compound & space group & system & functional & remark & result \\
\hline
β-Ga2O3 & C2/m & interstitial Ga, charge +2, spin 1/2, about Cs symmetry, nucleus: O with 3 Ga at 1.84 to 1.94 Å, 4.53 Å from the atom with the most spin, mean of 2 alike & PBEsol on HSE06 geometries & this charge is never the stable one & isotropic ¹⁷O hyperfine coupling a -8.25 MHz; axial ¹⁷O hyperfine coupling b (A∥ = a + 2b) -0.28 MHz; quadrupole coupling eQVzz/h of ¹⁷O 5.23 MHz; net spin on the atom (in its Voronoi cell) 0.003 electrons \\
R3m-phase InGaZnO$_{4}$ doped on the In site at Sn/(Sn + In) = 25 at.% (3.1×10²¹ Sn atoms/cm³) & - & host crystal with unmixed Ga and Zn layers at its undoped r2SCAN lattice constants, regularly spaced neutral dopants, without spin-orbit effects & HSE06 on r2SCAN geometries & this method missed its lab check & rise of the absorption edge (undoped host with as many electrons in rigid bands) 2.012 eV; optical effective mass (undoped host with as many electrons in rigid bands) 0.637 m_e; unscreened plasma energy (undoped host with as many electrons in rigid bands) 2.58 eV \\
3C-SiC & - & B$_{\mathrm{Si}}$–B$_{\mathrm{Si}}$ pair, lowest-energy configuration for each charge state & DFT-HSE06 & not checked against measurements & transition level above valence band (0/-1) 1.04 eV; pressure coefficient of the transition level's height above the valence band (0/-1) -3 meV/GPa; pressure coefficient of the transition level's depth below the conduction band (0/-1) 0 meV/GPa \\
substrate-free HfO$_{2}$ film 8 cation layers thick, cut parallel to the (112) plane of the tetragonal P42/nmc crystal & - & indexing cell 3.6 Å × 3.6 Å × 5.2 Å, H$_{2}$O uptake of 4 per 36 Å² per side & r2SCAN+rVV10 & not checked against measurements & energy of the crystal that it was cut from relative to the bulk monoclinic (P21/c) phase 127.8 meV per cation \\
unpassivated silicon (100) in the p(2×2) tilted-dimer structure & - & O atom (in C5MoO5; bonded to C; O-C 1.15 Å; one of 3 alike) of reacted Mo(CO)6 (split into C5MoO5 (on Si) and CO (on Si)), surface coverage 0.85 nm⁻² & r2SCAN ΔSCF on r2SCAN+rVV10 geometries & its lab check passed, but had no case like this; other products may be lower & core-level O 1s binding energy (from the vacuum level of the adsorbate-free surface, calibrated to one measured line) 538.33 eV \\
the gas-phase dissociative ionization e⁻ + n-C6H14 → CH3CH2CH2CH2CH2 + CH3⁺ + 2 e⁻ & - & parent molecule: hexane & ωB97M-V//ωB97X-D3(BJ) & - & thermochemical threshold energy at 0 K 13.54 eV \\
P42/mnm SnO$_{2}$ containing 5.7×10²⁰ Ta atoms/cm³ in place of 2.08% of the Sn atoms & - & neutral dopants on a regular lattice, r2SCAN cell of the dopant-free crystal, SOC off & DFT-r2SCAN & not checked against measurements & Fermi level above the conduction band edge (undoped host with as many electrons in jellium) 0.900 eV \\
the gas-phase ligand exchange TiI4 + SiH2Cl2 → TiClI3 + SiH2ClI & - & - & transition-state theory with Eckart tunneling on CCSD(T)//ωB97X-D3(BJ) & not checked against measurements; its basis overbinds saddles with such heavy atoms, so the barrier is probably too low & log10 of the rate constant in cm³ molecule⁻¹ s⁻¹ (100 °C, high-pressure limit) -29.9; log10 of the rate constant in cm³ molecule⁻¹ s⁻¹ (200 °C, high-pressure limit) -26.7; log10 of the rate constant in cm³ molecule⁻¹ s⁻¹ (300 °C, high-pressure limit) -24.5; log10 of the rate constant in cm³ molecule⁻¹ s⁻¹ (400 °C, high-pressure limit) -22.9 \\
gaseous SiPh(OMe)⁻ & - & doublet, anion of: methoxo(phenyl)silicon & ωB97X-D3(BJ) & - & Hirshfeld charge on the Si atom -0.19 e; Hirshfeld charge on the phenyl ligand -0.50 e; Hirshfeld charge on the methoxo ligand -0.31 e; Hirshfeld spin population on the Si atom 0.62; Hirshfeld spin population on the phenyl ligand 0.29; Hirshfeld spin population on the methoxo ligand 0.09 \\
SiO$_{2}$-on-silicon system with (110) substrate orientation & - & Si atom (bonded to 1 O at 1.87 Å and 3 Si at 2.34 to 2.38 Å; 2.5 Å from the defect's centre; 0.8 Å into the Si from the interface) at interstitial H (charge +1; 1.2 Å into the amorphous SiO2 from the interface) in a stack & PBEsol ΔSCF on HSE06 geometries & atoms' shifts narrowly missed their lab check; one small model of the interface; the frozen core made Si's shifts 12% too large in test molecules & core-level Si 2p binding-energy shift (relative to the same atom without the defect) 0.68 eV; initial-state part of the Si 2p shift (relative to the same atom without the defect) 0.92 eV; final-state (screening) part of the Si 2p shift (relative to the same atom without the defect) -0.24 eV \\
InGaZnO$_{4}$ (amorphous, low density, 5.24 g/cm³) & - & In atom (neighbours O at 2.03, 2.14 and 2.27 Å; H at 1.94 Å; nearest metal In at 2.99 Å; 1.79 Å from the defect) at an O vacancy holding one H (charge 0; as H on metal; the missing O was bonded to 2 In and 2 Zn; nearest metals In at 1.8 Å, In at 2.2 Å, Zn at 2.3 Å, Zn at 2.5 Å and Ga at 4.0 Å) & LAK on r2SCAN geometries & not checked against measurements; a learned potential made the glass; the isotropic part lacks core polarization; this form is never the stable one in HSE06 & isotropic ¹¹⁵In hyperfine coupling 877 MHz; principal ¹¹⁵In hyperfine value (smallest in size) 841 MHz; principal ¹¹⁵In hyperfine value (middle in size) 855 MHz; principal ¹¹⁵In hyperfine value (largest in size) 935 MHz \\
Rh$_{2}$Si & Pnma & V$_{\mathrm{Si}}$ & r2SCAN + dilute-defect thermodynamics & this method missed its lab check on diffusion in compounds & effective (Arrhenius) formation energy at 300 °C (stoichiometric crystal) 1.43 eV; effective (Arrhenius) formation energy at 300 °C (0.2 at.% excess Rh) 0.48 eV; effective (Arrhenius) formation energy at 300 °C (0.2 at.% excess Si) 3.25 eV \\
α-cristobalite SiO$_{2}$(101) with single silanols (one OH per surface Si) at 4.9 per nm² & - & reaction O-HfCl3* + MeOH → O-HfCl2(OMe)* + HCl (co-reactant's ligand exchange; following O-H* + HfCl4 → O-HfCl3* + HCl; the grafted Hf is bonded to one O and one OH of the surface), lateral cell area of 1.63 nm² & r2SCAN+rVV10 & this method missed its lab check on barriers & activation barrier (from the adsorbed state) 1.05 eV; transition-state energy (relative to the separated reactants) -0.15 eV; reverse barrier (from the adsorbed products) 0.08 eV; overall barrier (largest rise from any state to a later one, desorption included) 1.35 eV \\
adsorbed Bi cluster of size n = 6 on Ti(0001) & - & no reaction with the surface & r2SCAN+rVV10 & this method missed its lab check; a larger cell may hold a lower, longer shape; the slab's magnetism may be an artefact & energy of the heaped or upright form less the flat-lying form 5.87 eV \\
neutral Cr atom interacting with a neutral Zr atom in vacuum & - & CM-frame energies, classical scattering off the repulsive wall of the lowest electronic state found & scalar-relativistic CCSD(T) & not checked against measurements; less sure, as one determinant describes the pair poorly & momentum-transfer cross section (at 100 eV) 3.61 Å²; momentum-transfer cross section (at 300 eV) 2.35 Å²; momentum-transfer cross section (at 1000 eV) 1.33 Å²; momentum-transfer cross section (at 3000 eV) 0.673 Å² \\
tin-doped ZrO$_{2}$ in the polar Pca2_1 phase, Sn on 18.8% of cation sites & - & relaxed lattice parameters and positions (zero stress), one Zr$_{26}$Sn$_{6}$O$_{64}$ SQS, no configurational averaging & r2SCAN+rVV10 & not checked against measurements & mean optical permittivity 4.94 \\
polar o-phase (Pca21) Hf$_{0.5}$Zr$_{0.5}$O$_{2}$ (010) film with 6 layers of metal ions and vacuum on both sides & - & polar axis [001], Hf planes alternating with Zr planes, O → 2 F substitution at a coverage of 1 per 27 Å² on each surface & r2SCAN+rVV10 & not checked against measurements & effective coordination number in cation layer 1 (counted from the surface, mean of both faces) 5.8; effective coordination number in cation layer 2 (counted from the surface, mean of both faces) 6.8; effective coordination number in cation layer 3 (counted from the surface, mean of both faces) 6.8 \\
gas-phase reaction Hf(NEtMe)(OMe)3 → HfH(OMe)3 + MeN=CHMe & - & - & transition-state theory on r2SCAN-D4//PBE0-D3(BJ) & not checked against measurements; the saddle lies below the separated products & log10 of the high-pressure rate constant in s⁻¹ (200 °C) -5.3; log10 of the high-pressure rate constant in s⁻¹ (300 °C) -2.2; log10 of the high-pressure rate constant in s⁻¹ (400 °C) 0.1 \\
gas-phase electron-impact dissociative ionization NiCl + e⁻ → Cl⁺ + Ni + 2e⁻ & - & - & r2SCAN-D4//ωB97X-D3(BJ) & not checked against measurements; the double hybrid and the other functionals disagree; an electronic state is unsure & thermochemical threshold energy at 0 K 16.82 eV \\
gas-phase dissociative electron attachment e⁻ + MnMe2 → MnMe⁻ + CH3 & - & - & r2SCAN-D4//ωB97X-D3(BJ) & not checked against measurements & thermochemical threshold energy at 0 K 1.81 eV \\
organosilicate glass (SiCOH) with two methyl groups to three Si (modelled as Si27C18O45H54) & - & one NH3 molecule & PBE0-D3(BJ) on r2SCAN+rVV10 geometries & not checked against measurements; the glass is a bond-switching model; in some cells a lower path may be missing, or what the saddle joins is unconfirmed, or the barrier is only a lower bound for its path, or the top is approximate, as no saddle converged & barrier to permeation (highest point of the easiest path through the glass, relative to the free gas, median over 5 cells) -0.02 eV; barrier to diffusion (highest point of the easiest path through the glass, relative to the lowest site, median over 5 cells) 0.36 eV \\
homolytic cleavage of the Zn–O bond in gaseous ZnO & - & - & PBE0-D3(BJ)//ωB97X-D3(BJ) & not checked against measurements; the neutral has a lower form & bond dissociation energy at 0 K 1.20 eV \\
clean W(110) surface & - & reaction HfCp(NMe2)3 → C11H22HfN3* + H* (by C-H scission; HfCp(NMe2)3 = (cyclopentadienyl)tris(dimethylamido)hafnium) at a full inhibitor layer of 2,2,6,6-tetramethyl-3,5-heptanedione (enol) (bound by Hthd → C11H19O2* + ½ H2; 1.3 per nm²), less one molecule per cell,, slab cell with a surface area of 1.48 nm² & rev-vdW-DF2//r2SCAN+rVV10 & not checked against measurements & transition-state energy (relative to the separated reactants) -1.82 eV; activation barrier (from the adsorbed state) 0.41 eV; shift of the transition-state energy by the inhibitor (inhibited less uninhibited surface, each at its best site) 0.85 eV; reaction energy (from the separated reactants to the adsorbed products) -2.99 eV \\
gas-phase ion-pair formation e⁻ + SiMeCl2 → SiCl2⁻ + CH3⁺ + e⁻ & - & - & B2GP-PLYP-D3(BJ)//ωB97X-D3(BJ) & not checked against measurements & thermochemical threshold energy at 0 K 10.64 eV \\
the gas-phase dissociative electron attachment e⁻ + RuMeF2 → RuMeF + F⁻ & - & - & r2SCAN-D4//ωB97X-D3(BJ) & not checked against measurements & thermochemical threshold energy at 0 K 1.66 eV \\
gaseous V(NH2)⁺ & - & quartet, cation of: amidovanadium & ωB97X-D3(BJ) & - & zero-point energy 0.661 eV \\
neutral Sc atom interacting with a neutral Mn atom in vacuum & - & lowest state found, repulsive part of V(R), classical collision of moving Mn with stationary Sc, lab-frame projectile energy & scalar-relativistic r2SCAN & not checked against measurements & nuclear stopping cross section (at 222 eV) 316 eV Å²; nuclear stopping cross section (at 667 eV) 588 eV Å²; nuclear stopping cross section (at 2222 eV) 1080 eV Å²; nuclear stopping cross section (at 6666 eV) 1570 eV Å² \\
amorphous In-Ga-Zn-O (In:Ga:Zn = 10:1:1) & - & In atom (bonded to 5 O; 3.09 Å from the defect) at interstitial H (charge -1; as a hydroxyl; nearest metals In at 2.6 Å, Ga at 2.7 Å, In at 2.7 Å, In at 3.1 Å and Zn at 3.2 Å) & LAK on r2SCAN geometries & such values missed their lab check, which had only other elements; a learned potential made the glass; metals trap two of the electrons, and in HSE06 such forms are almost never as stable as charge +1; includes a lasting rearrangement of the glass & quadrupole coupling C_Q of ¹¹⁵In 143 MHz \\
gas-phase reaction InCl2(NHEt) → InHCl2 + HN=CHMe & - & - & transition-state theory on PBE0-D3(BJ) & not checked against measurements & log10 of the high-pressure rate constant in s⁻¹ (200 °C) -3.3; log10 of the high-pressure rate constant in s⁻¹ (300 °C) -0.4; log10 of the high-pressure rate constant in s⁻¹ (400 °C) 1.7 \\
β-Si3N4 & P63/m & C on N's site next to P on Si's site, charge +1, spin 1/2, on the N site with 3 Si at a mean 1.73 Å, about Cs symmetry, nucleus: N with 3 Si at 1.73 Å, 2.88 Å from the atom with the most spin, mean of 2 alike & DFT-HSE06 & - & isotropic ¹⁴N hyperfine coupling a 1.27 MHz; axial ¹⁴N hyperfine coupling b (A∥ = a + 2b) 0.80 MHz; quadrupole coupling eQVzz/h of ¹⁴N -2.26 MHz; field-gradient asymmetry η 0.13; net spin on the atom (in its Voronoi cell) 0.011 electrons; net s spin on the atom (in its PAW sphere) 0.001 electrons \\
O at an interstitial site in amorphous In-Ga-Zn oxide (In:Ga:Zn = 2:1:2 at. ratio) & - & at a site where it rests at charge 0 as a peroxide ion, with O bonded to Ga at 1.93 Å, In at 2.32 Å, In at 2.50 Å, and O bonded to Ga at 1.99 Å, Zn at 2.05 Å & DFT-HSE06 & a learned potential made the glass; not checked against measurements, and a related check on crystals missed; a single hole may be bound too weakly; one site in one model; includes a lasting rearrangement of the glass & effective correlation energy U -0.84 eV \\
Hf(NEtMe)4 adsorbed on TiN(111), with a full layer of O in the places of the next N, and H on one O in three & - & 0.62 intact molecules per nm² & vdW-DF2 & not checked against measurements; an idealized termination; at best metastable, as a reacted form is lower in r2SCAN+rVV10 & adsorption energy (negative if bound) -0.92 eV \\